Within RPBE, Mn_Ni at the (011) twin boundary of MnP-type NiSi (solute concentration at the boundary of 1 atom/0.66 nm²) (remark: not checked against measurements) is found to have a solute segregation energy to the energetically preferred site from a substitutional site in bulk NiSi (negative if bound) of -0.08 eV.